When rhombohedral K4CaF6 (R-3c) is calculated with DFT-r2SCAN, the G-modulus is 16 GPa and the Young's modulus E is 40 GPa.

When tetragonal LaAlGe (I4_1md) is calculated with DFT-r2SCAN, the G-modulus is 52 GPa and the Young's modulus E is 127 GPa.

When tetragonal Pt9Zn2Sb (P4/mmm) is calculated with DFT (LDA), the G-modulus is 83 GPa and the Young's modulus E is 225 GPa.

When monoclinic Ba3CaGe2 (P2_1/m) is calculated with r²SCAN+rVV10, the G-modulus is 16 GPa and the Young's modulus E is 41 GPa.